Calculated properties

Within HSE06, In2Ga3P5 in C2 (at the lattice parameters of In2Ga3As5) is found to have a calculated energy band gap of 1.0 eV. Experimentally, Ga0.6In0.4P (alloy, F-43m) has a band gap of 1.85 eV (approximate, 30-35 nm film made by In ion implantation into GaP(111) and annealing). NaTlSb2Se4 in C2/m was studied in HSE06@PBE, where its calculated energy band gap equals 0.6 eV.